DFT results

the dissociation of gaseous Pt(CO)2(NH3) into Pt(CO)2 and NH3 was studied in r²SCAN-D4//ωB97X-D3(BJ) (remark: not checked against measurements), where its BDE at 0 K equals 0.59 eV.

Within r²SCAN, an In atom (bonded to 6 O at 2.12 to 2.27 Å) in amorphous In-Ga-Zn oxide (In:Ga:Zn = 1:1:2) (defect-free, quenched sample 5) (remark: such values missed their lab check, which had only other elements; a learned potential made the glass; the sign means little, as η is near 1) is found to have a ¹¹⁵In NQCC (C_Q) of -199 MHz and an electric-field-gradient (EFG) asymmetry η of 1.

Within HSE, polar orthorhombic (Pca21) ZrO2 with Al on 6.25% of the cation sites and compensating vacancies on 1.56% of the O sites, with the dopants filling adjacent cation planes in turn, normal to the polar phase's b axis (no applied stress or strain, modeled with a Zr30Al2O63 cell) (remark: not checked against measurements) is found to have a calculated Eg (counting any defect levels) of 5.35 eV.

Within ωB97M-V//ωB97X-D3(BJ), the OH⁻ + SnF3 fragmentation channel of gas-phase SnF3(OH)⁻ (remark: not checked against measurements) is found to have an E_diss at 0 K of 4.00 eV.

Within LAK on r²SCAN geometries, an In atom (bonded to 6 O; 3.83 Å from the defect) at an O vacancy holding one H (charge +1; as H on metal; the missing O was bonded to 2 In and 2 Ga; nearest metals In at 2.0 Å, Ga at 2.3 Å, In at 2.3 Å, Ga at 2.4 Å and In at 2.9 Å) in amorphous 3:2:1 indium-gallium-zinc oxide (remark: such values missed their lab check, which had only other elements; a learned potential made the glass; the sign means little, as η is near 1) is found to have a ¹¹⁵In NQCC (C_Q) of -334 MHz.

Within HSE06 ΔSCF on r²SCAN geometries, a Ga atom (neighbours O at 1.92, 1.97, 1.97, 1.99 and 2.05 Å; H at 1.72 Å; nearest metal Ga at 2.69 Å; 1.72 Å from the defect) at interstitial H (charge -1; as H on metal; nearest metals Ga at 1.7 Å, Ga at 1.8 Å, Ga at 2.6 Å, Ga at 3.2 Å and Ga at 3.4 Å) in Ga2O3 in the amorphous phase (remark: not checked against measurements; a learned potential made the glass; usually not the lowest form at this charge; without the cell's charged background, about 0.2 eV higher per unit of positive charge) is found to have a ΔEB(Ga 2p) with respect to the pristine-film Ga average of -0.92 eV.

Within r²SCAN+rVV10, h-BN-like bulk Al0.67Sc0.33N (layers kept flat) with 8.33% cation-site Mg and 8.33% anion-site O substitution (σ = 0, single SQS configuration, Al28Sc16Mg4N44O4) is found to have a mean qB(Al) of 2.51 e, a mean qB(Sc) of 1.89 e, a mean qB(Mg) of 1.71 e, a mean qB(N) of -2.29 e and a mean qB(O) of -1.60 e.

Within ωB97M-V//ωB97X-D3(BJ), the gas-phase dissociation CoOI → CoI + O (remark: not checked against measurements; unsure, as CCSD(T) disagrees) is found to have a BDE at 0 K of 3.76 eV.

Rh_Ta in a-Ta39Al14N47 (unweighted average over sites) was studied in r²SCAN (remark: a learned potential made the glass), where its Bader partial charge of rhodium equals -0.18 e, its volume of the Bader basin of Rh equals 18.1 Å³, its magnetic moment of Rh equals 0.0 μ_B and its NN distance around Rh equals 2.06 Å.

Within LDA, the polar Pca2₁ phase of HfO2 with 6.25 cat.% Gd and 6.25 cat.% Ta (stress-free, single Hf28Gd2Ta2O64 special quasirandom structure, collective polarization reversal through the Pbcm intermediate with oxygen crossing the cation planes) (remark: not checked against measurements) is found to have a barrier height for polarization switching of 156.0 meV per formula unit, an energy of the polarization-reversed state with respect to the starting state, for a fixed dopant arrangement of 0.3 meV per formula unit and a switched charge density along c divided by two (Ps) of 67.2 μC cm⁻².

Within r²SCAN, the nearest metal to an H on metal at an O vacancy holding one H (charge -1; with two electrons trapped on metals) in a-In-Ga-O (cation ratio In:Ga = 1:2) (remark: such values missed their lab check; a learned potential made the glass; some sites may ionize in a larger cell; most sites are probably less stable than at charge +1) is found to have a site-averaged magnitude of the ⁷¹Ga NMR quadrupolar coupling C_Q (4 such Ga sites) of 23.3 MHz, a smallest magnitude of the ⁷¹Ga quadrupole coupling constant C_Q over 4 sites where the metal is Ga of 13.6 MHz, an upper end of the range of unsigned ⁷¹Ga quadrupole couplings C_Q at 4 such gallium sites of 35.8 MHz and a standard deviation (1σ) of the magnitude of the ⁷¹Ga quadrupolar coupling constant C_Q over 4 sites where that atom is Ga of 9.3 MHz.

Within r²SCAN with spin–orbit coupling, Li2Pd (No. 191) (remark: not checked against measurements; the lattice has imaginary phonons at 295 K in one or more functionals) is found to have a Sharvin conductance per unit area through the (0001) plane of 0.829 ×10¹⁵ S/m², a Sharvin conductance per unit area through the (10-10) plane of 0.412 ×10¹⁵ S/m², a Sharvin conductance per unit area through the (11-20) plane of 0.398 ×10¹⁵ S/m², a Sharvin conductance per unit area through the (10-11) plane of 0.715 ×10¹⁵ S/m² and a ballistic conductance per area, mean over all planes of 0.586 ×10¹⁵ S/m².

Within r²SCAN+rVV10, pseudomorphic Ir on Rh(100) is found to have an epitaxial strain vs. relaxed fcc (100) of the film material (tension > 0) of -1.2 %.

polar orthorhombic (Pca21) HfO2 with 6.25% Ce on the cation sites, the dopants filling adjacent cation planes in turn, normal to the b axis (homogeneous switching via polar/spacer layer exchange, stress-free Hf30Ce2O64 cell) was studied in r²SCAN+rVV10 (remark: this method missed its lab check; another path to the same state is lower; real films switch at far lower fields), where its forward intrinsic coercive field (maximum-slope estimate from the switching path) equals 17.0 MV/cm and its intrinsic coercive field for backward switching, from the steepest slope of the energy path equals 17.0 MV/cm.

splitting of chemisorbed CH2NH into adsorbed CHNH and a hydrogen adatom on Si-terminated Mo5Si3(110) was studied in RPBE//rev-vdW-DF2, where its forward activation barrier from the adsorbed reactant equals 1.18 eV and its transition-state energy referenced to the vapor-phase reactant equals -0.20 eV.

an isolated pair of neutral Co and Se atoms (lowest electronic state found, relative to the separate atoms) was studied in scalar-relativistic LDA (remark: not checked against measurements), where its pair potential V(r) at r = 0.6 Å equals 807.8 eV, its pair potential V(r) at r = 0.7 Å equals 469.2 eV, its pair potential V(r) at r = 0.8 Å equals 277.1 eV, its pair potential V(r) at r = 0.9 Å equals 162.7 eV, its pair potential V(r) at r = 1 Å equals 95.32 eV and its pair potential V(r) at r = 1.1 Å equals 56.24 eV.

a wurtzite Al0.75Sc0.25N(0001) film sandwiched between N-terminated ZrN(111) electrodes under short-circuit conditions (8 cation planes thick, ordered alloy with zigzag chains of the rarer cation, rock-salt ZrN strained to fit the film, single domain, at the interface that the polarization points away from) was studied in r²SCAN+rVV10 (remark: not checked against measurements; an electrode reconstructed; an interface reacted; the film reconstructed here), where its areal number density of film N to electrode Zr contacts equals 11.1 per nm², its closest N(film)···Zr(electrode) contact equals 2.16 Å, its average N–Zr contact length (N in the film, Zr in the electrode) equals 2.18 Å, its areal number density of film Sc to electrode N contacts equals 2.8 per nm², its closest Sc(film)···N(electrode) contact equals 2.26 Å and its average Sc–N contact length (Sc in the film, N in the electrode) equals 2.26 Å.

the gas-phase reaction In(NEt2)3 + H2S → In(NEt2)2(SH) + HNEt2 was studied in PBE0-D3(BJ)//ωB97M-V (remark: not checked against measurements; the reactants first form a complex; the barrier from the reactants' complex may be much higher), where its single-step enthalpy barrier at 298 K from separated reactants equals -38.2 kJ mol⁻¹.

The v(O) defect in hafnon (hafnium orthosilicate) (charge +1, spin 1/2, about Cs symmetry, nucleus: O with 1 Si at 1.66 Å and 2 Hf at 2.14 to 2.26 Å, 3.88 Å from the atom with the most spin) was studied in HSE (remark: this charge is never the stable one), where its ¹⁷O Fermi contact term equals -8.34 MHz, its ¹⁷O anisotropic hfi parameter (A∥ − a)/2 equals -1.59 MHz, its integrated spin magnetization in the atom's Voronoi volume equals 0.030 electrons, its s-projected spin magnetization within the atom's PAW sphere equals 0.001 electrons and its site-projected net spin of p character (PAW sphere) equals 0.006 electrons.

Within DD-r²SCAN, a vacancy of Ge next to a vacancy of O in rutile GeO2 (P42/mnm) (in its lowest form at each charge) (remark: not checked against measurements) is found to have a (2-/1-) double acceptor level above the valence band of 2.31 eV, a pressure derivative of the (-1/-2) level position above the valence-band maximum of 6 meV/GPa and a pressure coefficient of EC − ε(-1/-2) of 46 meV/GPa.

A C atom (in C2H5Zn; bonded to 3 H and C) of reacted ZnEt2 (split into C2H5Zn (on Ru) and C2H5 (on Ru)) on pristine RuAl (110) facet (θ = 1.00 nm⁻²) was studied in RPBE ΔSCF on r²SCAN+rVV10 geometries (remark: its lab check passed, but had no case like this; other products may be lower; a charge-transfer final state, so the main line may lie higher), where its C 1s binding energy (referenced to the Fermi level, calibrated to one measured line) equals 284.45 eV.

Within B3LYP-D4/C-PCM, the fifth transition state in the aqueous cleavage of the Ti-O bond of Ti(OH)3-OTi(OH)3 (a cluster model of TiO2) by two HF (3 further explicit waters, etchant at 1 mol/L, its parts already together, a path on which the metal first binds the new group; at this point: Ti-O breaks) is found to have a Ti–O(leaving group) distance of 3.032 Å and an imaginary frequency magnitude of 70 cm⁻¹.

The (Ge(Si)–N(Si)) defect complex in diamond cubic silicon (No. 227) (charge 0, spin 1/2, about C3v symmetry, nucleus: Si with 4 Si at 2.35 Å, 3.77 Å from the atom with the most spin, mean of 3 alike) was studied in HSE (remark: sensitive to the k-mesh), where its integrated spin magnetization in the atom's Voronoi volume equals 0.035 electrons, its s-projected spin magnetization within the atom's PAW sphere equals 0.003 electrons, its site-projected net spin of p character (PAW sphere) equals 0.010 electrons and its d contribution to the site's PAW-sphere spin magnetisation equals 0.002 electrons.

Within HSE06 on r²SCAN+rVV10 geometries, Y dopant on the Hf site at the 180° (010) domain wall in orthorhombic Pca2_1 Hf0.5Zr0.5O2 (tetragonal pattern preserved, polar layers aligned, layered cation ordering alternating along c, charge state -1, defect at (0, 0, 0) in the nonpolar parent cell, one defect per 53 Å² of wall area, wall motion with O remaining inside its cation tetrahedron) (remark: not checked against measurements; uncorrected for its images' field, which can attract the wall) is found to have a ΔE_barrier for the DW to pass the defect, overall, easier direction of 0.281 eV and a largest overall uphill energy for the domain wall to get past the defect, harder of the two directions of 0.362 eV.